First-principles data

According to r2SCAN meta-GGA, the barium yttrium gold oxide Ba<sub>2</sub>YAuO<sub>6</sub> (space group Fm-3m, no. 225) has a computed bandgap energy of 2.1 eV.

At the HSE06 hybrid DFT level, the strontium tin selenide Sr<sub>2</sub>SnSe<sub>3</sub> (space group P-3m1, no. 164) shows a computed bandgap energy of 1.9 eV.